Calculated properties

| compound | symmetry | theory | density of states at the Fermi level [per eV per atom] |
|---|---|---|---|
| Hf₅FeCo₄ | No. 123 | r2SCAN | 0.41 |
| Sc₂IrPtAl₄ | No. 38 | r2SCAN | 0.52 |